DFT results

formula & symmetry & case & theory & remark & result \\
\hline
wurtzite AlN & P63mc & Ca on Al's site next to Ca on Al's site, charge +1, spin 3/2, about C1 symmetry, nucleus: Ca with 5 N at 2.16 to 2.73 Å, part of the defect, 2.28 Å from the atom with the most spin & HSE06 & the ground state is unsure & quadrupole coupling eQVzz/h of ⁴³Ca 3.44 MHz; field-gradient asymmetry η 0.33; net spin on the atom (in its Voronoi cell) 0.064 electrons; net s spin on the atom (in its PAW sphere) 0.006 electrons; net p spin on the atom (in its PAW sphere) 0.018 electrons; net d spin on the atom (in its PAW sphere) 0.042 electrons \\
β-Ga2O3 & - & Ca-vacancy pair (Ca_{Ga}–V_{Ga}), charge -1, spin 1/2, on the Ga site with 4 O at a mean 1.84 Å and the Ga site with 6 O at a mean 2.00 Å, about C1 symmetry, nucleus: Ca with 7 O at 2.16 to 2.83 Å, part of the defect, 2.37 Å from the atom with the most spin & HSE06 & - & quadrupole coupling eQVzz/h of ⁴³Ca -4.70 MHz; field-gradient asymmetry η 0.53; net spin on the atom (in its Voronoi cell) 0.001 electrons; net s spin on the atom (in its PAW sphere) -0.001 electrons \\